Simulation summary

the reaction CH3CH(CH3)OH* → CH3C(CH3)OH* + H* on Mo(110) precovered with 1.1 PhMe per nm², 1.75 nm² cell / rev-vdW-DF2 (remark: this method missed its lab check on clean surfaces' barriers; the clean surface's cell may differ in width) / transition-state destabilisation relative to the clean surface, both energies referenced to the gas (positive = less stable) 0.10 eV